Computed values

Ca₄MgHg₅ intermetallic (P4/mmm) by r2SCAN -> width of the hyperbolic range of photon energy 0.00 eV, chroma C* 16, lightness L* 88, redness a* 1, yellowness b* 16, least plasma energy over polarisations 5.97 eV
antifluorite Li2Se (Fm-3m) by r2SCAN+rVV10 -> formation energy -1.42 eV per atom [observed: formation enthalpy = -417 kJ/mol (CaF2 structure (C1), 298 K)]
chalcopyrite BeSiAs₂ by r2SCAN -> density 4.10 g/cm³
ThPd₂Ge₂ (thorium palladium germanide) (P4/nmm) by anisotropic Eliashberg theory in r2SCAN -> superconducting temperature by anisotropic Eliashberg theory in r2SCAN 0.6 K
Zr₃Ru₃As₂P (P6̄2m) by PBEsol with the coupling to phonons -> Sommerfeld coefficient γ 31.96 mJ/(mol K²)
La₂HgS₂Br₄ (C2/m) by r2SCAN -> calculated least direct gap 2.69 eV
KBaScF₆ (potassium barium scandium fluoride) (F4̄3m) by r2SCAN -> volume 15.8 Å³ per atom
MgB₂N₂ (R3̄m) by r2SCAN -> net magnetic moment 0.00 μB per atom
Mo₂Tc₃Ag₃Zn₄ intermetallic (P4/mmm) by r2SCAN -> net magnetic moment 0.00 μB per atom
ilmenite NaBiO₃ (R3̄) by r2SCAN -> electronic permittivity 4.01, lowest optical vibration at Γ 99 cm⁻¹, highest vibration at Γ, with the longitudinal shift 581 cm⁻¹
CaAlSi (calcium aluminum silicide) (P6₃/mmc) by isotropic Eliashberg theory in r2SCAN -> superconducting temperature by isotropic Eliashberg theory 3.4 K [observed: CaAlSi (phase not stated): superconducting temperature = 8 K]
AgCuSnS₃ (silver copper tin sulfide) (Cc) by r2SCAN -> net magnetic moment 0.00 μB per atom
Sr₆Pd₃P₅ (strontium palladium phosphide) (Cm) by r2SCAN -> net magnetic moment 0.00 μB per atom
Ti4Tc (I4/m) by r2SCAN with the coupling to phonons -> Sommerfeld coefficient γ in r2SCAN 28.05 mJ/(mol K²)
CsCuZrSe₃ (cesium copper zirconium selenide) (Cmcm) by HSE06 -> calculated band gap 1.01 eV
U₂Hf intermetallic (P6/mmm) by r2SCAN -> formation energy 0.08 eV per atom